Computed values

## α-cristobalite SiO2(101) with 4.9 single silanols per nm², band of the Si-O stretch of OH bonded to Si (mixed with the motion of the slab's own bonds; 2 modes per cell) at the reacting site after the step O-HfCl3* + tBuOH → O-HfCl2(OtBu)* + HCl (earlier: HfCl4 binds at O-H and loses Cl as HCl), 1.6 nm² cell
r2SCAN+rVV10 results
remark: the product may have lower forms
avg. bond length (stretching bonds): 1.613 Å
longitudinal interatomic force constant (Cartesian IFC) of the bond: 29.0 eV/Å²
weight of the assigned motion in the band: 78 %